Calculated properties

Formula; Space group; System; Functional; Remark; Defect formation energy [eV]
TaSn3S8; P2/m; neutral Cu interstitial, 24-atom cell, from the pure elements; HSE06+D3(BJ); doubtful: it includes the strain energy of another functional's geometry; -0.30
WMoSe2Te2; -; neutral vacant Te site in a sheet, pure-element reservoirs, 36-atom supercell; DFT (LDA); doubtful: it includes the strain energy of another functional's geometry; 2.64
RbK3Na2As2; #156; neutral H interstitial, pure-element reservoirs, 32-atom supercell; BEEF-vdW; doubtful: it includes the strain energy of another functional's geometry; 0.29
Sc2CoAl8; #123; neutral C interstitial, pure-element reservoirs, 33-atom supercell; DFT-HSE06; doubtful: it includes the strain energy of another functional's geometry; 0.88
Ge2BiInTe5; #156; neutral vacant Te site (site 4 of 5), pure-element reservoirs, 36-atom supercell; rVV10; -; 1.30
WMo2Ru5; #42; neutral Ru-on-Mo antisite defect, pure-element reservoirs, 32-atom supercell; GAM; doubtful: it includes the strain energy of another functional's geometry; -0.30
TiRuCoGe; #216; neutral vacant Ru site, pure-element reservoirs, 32-atom supercell; DFT (LDA); doubtful: it includes the strain energy of another functional's geometry; 0.68
Ba8Pt2Pd3; #12; neutral Pd-on-Pt antisite defect, pure-element reservoirs, 26-atom supercell; DFT-r2SCAN; -; 0.75
Hf4Ti2CN5; P3m1; neutral N-on-C antisite, 48-atom cell, from the pure elements; DFT-PBEsol; -; -1.82
Sr3TiFe2O9; #164; neutral vacant O site (next to 1 Fe and 1 Ti), pure-element reservoirs, 45-atom supercell; DFT-HSE06; doubtful: it includes the strain energy of another functional's geometry; -0.20
ScPd5In2; #139; neutral In-on-Sc antisite defect, pure-element reservoirs, 32-atom supercell; DFT-HSE06; doubtful: it includes the strain energy of another functional's geometry; 1.50
AgSnF6; P-1; neutral Ag vacancy, 32-atom cell, from the pure elements; DFT-r2SCAN; -; 4.26
Y3Sc4InN8; #115; neutral vacant Sc site (site 1 of 3), pure-element reservoirs, 32-atom supercell; r2SCAN+D3(BJ); -; 9.82
InGa6Sb7; #1; neutral vacant Sb site (site 5 of 7), pure-element reservoirs, 28-atom supercell; DFT-r2SCAN; doubtful: a label or description may not fit the structure that was computed; 3.13
ordered GaP0.625As0.375; #160; neutral As-on-Ga antisite defect (site 2 of 8), pure-element reservoirs, 48-atom supercell; DFT (LDA); doubtful: it includes the strain energy of another functional's geometry; 2.24
Nb2Ru3In; #123; neutral Ru-on-In antisite defect, pure-element reservoirs, 24-atom supercell; PET-OMAD-S (machine-learned potential); -; 1.95
W3MoS4Se2Te2; #156; neutral vacant Mo site, pure-element reservoirs, 48-atom supercell; r2SCAN+D3(BJ); -; 6.57
NbOBrI2; C2; neutral Br vacancy, 30-atom cell, from the pure elements; r2SCAN+D3(BJ); -; 2.73
In2Ga3As3Sb2; #8; neutral Ga-on-In antisite defect, pure-element reservoirs, 30-atom supercell; PET-OMAD-S (machine-learned potential); -; -0.18
Ga5N4P; R3m; neutral Ga vacancy (site 2 of 5), 30-atom cell, from the pure elements; DFT-HSE06; doubtful: it includes the strain energy of another functional's geometry; 7.15
ZrAuGe2; #123; neutral vacant Zr site, pure-element reservoirs, 32-atom supercell; DFT-PBEsol; -; 2.45
Ti2Pt9Zn; P4/mmm; neutral Ti vacancy, 24-atom cell, from the pure elements; DFT-PBEsol; -; 4.70
Tl2TcCl6; #225; neutral Tc-on-Tl antisite defect, pure-element reservoirs, 36-atom supercell; DFT-r2SCAN; doubtful: the cell's symmetry or starting geometry may have kept it from a lower structure; 7.08
Mn2CuGe; P4/mmm; neutral Mn-on-Ge antisite, 32-atom cell, from the pure elements; DFT-r2SCAN; -; 1.09
TaNb3V2C3; P3m1; neutral V vacancy (site 1 of 2), 36-atom cell, from the pure elements; MACE-MPA-0 (machine-learned potential); -; 3.83
Mg3CuAl3Ge2; #157; neutral vacant Al site, pure-element reservoirs, 27-atom supercell; SG4; doubtful: it includes the strain energy of another functional's geometry; 1.00
Ba2GaAsO; #2; neutral vacant As site, pure-element reservoirs, 30-atom supercell; DFT-HSE06; doubtful: it includes the strain energy of another functional's geometry; 3.21
TiAg3Zn12; #123; neutral vacant Ag site (site 2 of 2), pure-element reservoirs, 32-atom supercell; DFT-PBEsol; -; 0.82
Ca2AgIn8; P4/mmm; neutral In vacancy (site 1 of 3), 33-atom cell, from the pure elements; SevenNet-0 (machine-learned potential); -; 0.60
VHf3TaS10; P3m1; neutral Hf interstitial, 45-atom cell, from the pure elements; DFT (LDA); doubtful: it includes the strain energy of another functional's geometry; -1.97
Ba5LaO6; #12; neutral vacant Ba site (site 1 of 3), pure-element reservoirs, 36-atom supercell; r2SCAN+D3(BJ)-ATM; doubtful: it includes the strain energy of another functional's geometry; 1.14
Sc3Ag4Ge2; P31m; neutral Ag vacancy (9-fold site), 27-atom cell, from the pure elements; PET-OMat-S (machine-learned potential); -; 0.16